First-principles data

Q: What does PBEsol give for NiCoW₄ (space group R3̄m, no. 166) (at 9 GPa)?
A: The average volume per atom is 14.9 Å^3/atom.

Task: estimate the optB88-vdW result for AlB₇N₈ (space group P6̄m2, no. 187) (at 3 GPa).
Answer: computed band gap 2.11 eV